Simulation summary

With r²SCAN+rVV10, we obtain for the reaction SiH3(NiPr2) → SiH3* + NiPr2* (dissociative adsorption) on bare rutile TiO2(110) (1.15 nm² cell) (remark: this method missed its lab check on barriers; sensitive to the slab's thickness) an activation energy with respect to the adsorbed reactant of 0.92 eV, a TS energy vs. separated reactants of -0.11 eV, an energy barrier of the reverse step of 1.57 eV and an overall energy barrier (largest rise from any state to a later one) of 0.92 eV.
Calculations on tungsten carbide (P-6m2) (structure type WC, uniaxial strain ⊥ (0001), laterally clamped) with DFT-r2SCAN (remark: past the first instability in r2SCAN) yield a deformation energy ΔE at 15% strain in tension of 537.7 meV per atom, a deformation energy ΔE at 18% strain in tension of 728.9 meV per atom, a deformation energy ΔE at 21% strain in tension of 934.3 meV per atom, a deformation energy ΔE at 24% strain in tension of 1148.4 meV per atom, a deformation energy ΔE at 27% strain in tension of 1366.3 meV per atom and a deformation energy ΔE at 30% strain in tension of 1584.2 meV per atom.
With r²SCAN+rVV10, we obtain for the etch step (*O)SiF3 + CH3F(g) → *OCH3 + SiF4(g) (CH3F breaking the last Si-O back bond; once the site has reacted with 1 HF) on OH-terminated α-quartz SiO2(0001) (geminal silanols, 9.7 OH/nm²) (simulation cell of 1.44 nm²) (remark: not checked against measurements; other bonds change too) an E_rxn (non-interacting products minus non-interacting reactants) of 0.37 eV and an energy of the adsorbed products relative to the separated reactants of 0.07 eV.
With r²SCAN with semicore states, we obtain for an O atom (bonded to 1 Ga and 3 Zn at 1.84 to 2.15 Å) in amorphous In-Ga-Zn oxide (In:Ga:Zn = 2:1:3) (defect-free, quenched sample 6) (remark: such values missed their lab check; a learned potential made the glass) a C_Q (e²qQ/h) of ¹⁷O of -3.14 MHz.